1. Pb3S2I2, (110) slab, film thickness ~12 Å, plane indexed on the ordered lattice, Sr replacing the outermost Pb atoms: r²SCAN calculated E_gap 2.04 eV
2. Ni2SeTe2 (P-1): HSE calculated E_gap 0.00 eV
3. Mn2FeCo (1 0 0) surface (#119), 3.5 Å thick film: HSE calculated E_gap 0.00 eV
4. As2S2Se (#14): HSE06+D3 calculated E_gap 1.95 eV [measured: As2S2Se (amorphous): optical gap = 2.1 eV]